DFT results

PET-OMat-S (machine-learned potential) gives HfCdAg2S2Te2 (Fmm2) a Voigt–Reuss–Hill shear modulus of 11.07 GPa, a VRH Young's modulus of 30.58 GPa, a Poisson's ratio from the Hill-averaged bulk and shear moduli of 0.381, a longitudinal acoustic velocity (polycrystalline average) of 3.137 km s⁻¹, a speed of sound (shear waves, polycrystal) of 1.376 km s⁻¹ and a Debye temperature from elastic constants of 150.0 K.
PET-OMat-S (machine-learned potential) gives ZnHf2N (R-3m) a Voigt–Reuss–Hill shear modulus of 80.65 GPa, a VRH Young's modulus of 201.7 GPa, a single-crystal elastic constant C11 of 274.6 GPa, a single-crystal elastic constant C12 of 77.51 GPa, a single-crystal elastic constant C13 of 78.11 GPa and a single-crystal elastic constant C33 of 205.1 GPa.
SevenNet-0 (machine-learned potential) gives Hf2SiN4 (P-3m1) (remark: doubtful: the cell is unstable against strain in DFT) a Voigt–Reuss–Hill shear modulus of 31.16 GPa, a VRH Young's modulus of 88.00 GPa, a single-crystal elastic constant C11 of 221.3 GPa, a single-crystal elastic constant C12 of 119.5 GPa, a single-crystal elastic constant C13 of 130.5 GPa and a single-crystal elastic constant C33 of 324.0 GPa.
GGA-PBEsol predicts that GaIn5P4Sb2 (P3m1) has a Voigt–Reuss–Hill shear modulus of 25.63 GPa, a VRH Young's modulus of 66.81 GPa, a single-crystal elastic constant C11 of 92.52 GPa, a single-crystal elastic constant C12 of 39.98 GPa, a single-crystal elastic constant C13 of 33.42 GPa and a single-crystal elastic constant C33 of 111.6 GPa.
rVV10 gives RuHfBr6 (P-31m) a Voigt–Reuss–Hill shear modulus of 9.78 GPa, a VRH Young's modulus of 24.88 GPa, a single-crystal elastic constant C11 of 28.51 GPa, a single-crystal elastic constant C12 of 8.33 GPa, a single-crystal elastic constant C13 of 9.74 GPa and a single-crystal elastic constant C33 of 60.72 GPa.
PET-OMAD-S (machine-learned potential) predicts that CuAg2PS4 (I-4) has a Voigt–Reuss–Hill shear modulus of 18.71 GPa, a VRH Young's modulus of 51.72 GPa, a single-crystal elastic constant C11 of 95.12 GPa, a single-crystal elastic constant C12 of 69.20 GPa, a single-crystal elastic constant C13 of 63.22 GPa and a single-crystal elastic constant C33 of 80.96 GPa.
PET-OMAD-S (machine-learned potential) predicts that Li2HfWO6 (R-3) has a Voigt–Reuss–Hill shear modulus of 85.07 GPa, a VRH Young's modulus of 211.4 GPa, a single-crystal elastic constant C11 of 247.8 GPa, a single-crystal elastic constant C12 of 52.42 GPa, a single-crystal elastic constant C13 of 98.21 GPa and a single-crystal elastic constant C33 of 242.6 GPa.
PET-OMAD-S (machine-learned potential) predicts that RhIr2Mg6 (P-3m1) has a Voigt–Reuss–Hill shear modulus of 45.66 GPa, a VRH Young's modulus of 117.2 GPa, a single-crystal elastic constant C11 of 174.4 GPa, a single-crystal elastic constant C12 of 72.85 GPa, a single-crystal elastic constant C13 of 38.92 GPa and a single-crystal elastic constant C33 of 166.1 GPa.
MACE-MPA-0+D3(BJ) (machine-learned potential) gives RhBaO6I (P312) a Voigt–Reuss–Hill shear modulus of 34.18 GPa, a VRH Young's modulus of 90.09 GPa, a single-crystal elastic constant C11 of 145.6 GPa, a single-crystal elastic constant C12 of 68.52 GPa, a single-crystal elastic constant C13 of 48.75 GPa and a single-crystal elastic constant C33 of 125.1 GPa.
GGA-PBEsol predicts that Al2Ga2P3N (R3m) has a Voigt–Reuss–Hill shear modulus of 49.95 GPa, a VRH Young's modulus of 128.1 GPa, a single-crystal elastic constant C11 of 165.1 GPa, a single-crystal elastic constant C12 of 65.71 GPa and a single-crystal elastic constant C13 of 53.02 GPa.
MACE-MPA-0 (machine-learned potential) gives Sn2MoHfS8 (C2/m) a Voigt–Reuss–Hill shear modulus of 20.90 GPa, a VRH Young's modulus of 52.32 GPa, a Poisson's ratio from the Hill-averaged bulk and shear moduli of 0.252, a longitudinal acoustic velocity (polycrystalline average) of 3.694 km s⁻¹, a speed of sound (shear waves, polycrystal) of 2.127 km s⁻¹ and a Debye temperature from elastic constants of 247.2 K.
PET-OMat-S (machine-learned potential) gives Co2Rh2SrBaAs4 (C222) a Voigt–Reuss–Hill shear modulus of 27.47 GPa, a VRH Young's modulus of 72.77 GPa, a highest Γ-point phonon frequency of the simulation cell of 258.6 1/cm, an excess enthalpy over a mechanical mixture of I-4m2 SrRhCoAs2 and I-4m2 BaRhCoAs2 of 6.680 meV per atom, a Poisson's ratio from the Hill-averaged bulk and shear moduli of 0.325 and a longitudinal acoustic velocity (polycrystalline average) of 3.900 km s⁻¹.
PET-OMat-S (machine-learned potential) gives Sn2Cu2Ni (P-6m2) a Voigt–Reuss–Hill shear modulus of 45.33 GPa, a VRH Young's modulus of 118.9 GPa, a single-crystal elastic constant C11 of 168.9 GPa, a single-crystal elastic constant C12 of 91.29 GPa, a single-crystal elastic constant C13 of 53.44 GPa and a single-crystal elastic constant C33 of 209.4 GPa.
PET-MAD-S 1.6 (machine-learned potential) predicts that Zn4Cd2SeS5 (P1) has a Voigt–Reuss–Hill shear modulus of 25.97 GPa, a VRH Young's modulus of 69.00 GPa, a highest Γ-point phonon frequency of the simulation cell of 321.0 1/cm, an excess enthalpy over a mechanical mixture of Cc CdZn2Se3 and Cc CdZn2S3 of 3.481 meV per atom, a Poisson's ratio from the Hill-averaged bulk and shear moduli of 0.329 and a longitudinal acoustic velocity (polycrystalline average) of 4.703 km s⁻¹.
SevenNet-l3i5 (machine-learned potential) predicts that In2Ga5As4Sb3 (R3m) has a Voigt–Reuss–Hill shear modulus of 20.13 GPa, a VRH Young's modulus of 52.22 GPa, a single-crystal elastic constant C11 of 69.84 GPa, a single-crystal elastic constant C12 of 28.20 GPa, a single-crystal elastic constant C13 of 27.66 GPa and a single-crystal elastic constant C33 of 80.48 GPa.
GGA-PBEsol gives TiSi4C5 (I-4) a Voigt–Reuss–Hill shear modulus of 117.1 GPa, a VRH Young's modulus of 295.7 GPa, a single-crystal elastic constant C11 of 336.2 GPa, a single-crystal elastic constant C12 of 130.0 GPa and a single-crystal elastic constant C13 of 153.4 GPa.
GGA-PBEsol gives Al5GaP3Sb3 (Pmm2) a Voigt–Reuss–Hill shear modulus of 35.98 GPa, a VRH Young's modulus of 91.30 GPa, a Poisson's ratio from the Hill-averaged bulk and shear moduli of 0.269, a theoretical Vickers hardness (H_v, empirical model) of 5.433 GPa, a longitudinal acoustic velocity (polycrystalline average) of 5.500 km s⁻¹ and a speed of sound (shear waves, polycrystal) of 3.093 km s⁻¹.
PET-OMat-S (machine-learned potential) gives Co2RuGeSi2 (P4mm) a Voigt–Reuss–Hill shear modulus of 46.39 GPa, a VRH Young's modulus of 127.9 GPa, a single-crystal elastic constant C11 of 270.8 GPa, a single-crystal elastic constant C12 of 148.0 GPa, a single-crystal elastic constant C13 of 151.9 GPa and a single-crystal elastic constant C33 of 180.5 GPa.
PET-OMat-S+D3(BJ) (machine-learned potential) gives Ga5Al3P3As4Sb (Pm) a Voigt–Reuss–Hill shear modulus of 39.64 GPa, a VRH Young's modulus of 100.0 GPa, a highest Γ-point phonon frequency of the simulation cell of 444.8 1/cm, an excess enthalpy over a mechanical mixture of Pm Ga8P3As4Sb and Pm Al8P3As4Sb of 5.546 meV per atom, a Poisson's ratio from the Hill-averaged bulk and shear moduli of 0.262 and a theoretical Vickers hardness (H_v, empirical model) of 5.985 GPa.
SevenNet-l3i5 (machine-learned potential) predicts that GaPOTeSe2 (P1) has a Voigt–Reuss–Hill shear modulus of 9.66 GPa, a VRH Young's modulus of 23.76 GPa, a Poisson's ratio from the Hill-averaged bulk and shear moduli of 0.230, a longitudinal acoustic velocity (polycrystalline average) of 2.610 km s⁻¹, a speed of sound (shear waves, polycrystal) of 1.546 km s⁻¹ and a Debye temperature from elastic constants of 168.8 K.
GGA-PBEsol predicts that La2Br4ICl (Amm2) has a Voigt–Reuss–Hill shear modulus of 8.94 GPa, a VRH Young's modulus of 22.05 GPa, a highest Γ-point phonon frequency of the simulation cell of 216.0 1/cm, an excess enthalpy over a mechanical mixture of Cmcm LaBr2I and Cmcm LaBr2Cl of 4.921 meV per atom, a Poisson's ratio from the Hill-averaged bulk and shear moduli of 0.233 and a longitudinal acoustic velocity (polycrystalline average) of 2.292 km s⁻¹.
GGA-PBEsol gives ScRbGeBr2Cl4 (C2) a Voigt–Reuss–Hill shear modulus of 4.61 GPa, a VRH Young's modulus of 12.53 GPa, a highest Γ-point phonon frequency of the simulation cell of 300.9 1/cm, an excess enthalpy over a mechanical mixture of P312 RbScGeCl6 and P312 RbScGeBr6 of -1.309 meV per atom, a Poisson's ratio from the Hill-averaged bulk and shear moduli of 0.359 and a longitudinal acoustic velocity (polycrystalline average) of 2.686 km s⁻¹.
GGA-PBEsol predicts that SnSi2Ge3 (Cm) has a Voigt–Reuss–Hill shear modulus of 46.76 GPa, a VRH Young's modulus of 114.7 GPa, a Poisson's ratio from the Hill-averaged bulk and shear moduli of 0.226, a theoretical Vickers hardness (H_v, empirical model) of 7.061 GPa, a longitudinal acoustic velocity (polycrystalline average) of 5.342 km s⁻¹ and a speed of sound (shear waves, polycrystal) of 3.177 km s⁻¹.
PET-OMat-S (machine-learned potential) gives AgPdEr2 (P4/mmm) a Voigt–Reuss–Hill shear modulus of 28.08 GPa, a VRH Young's modulus of 75.16 GPa, a single-crystal elastic constant C11 of 102.7 GPa, a single-crystal elastic constant C12 of 66.99 GPa, a single-crystal elastic constant C13 of 60.76 GPa and a single-crystal elastic constant C33 of 114.5 GPa.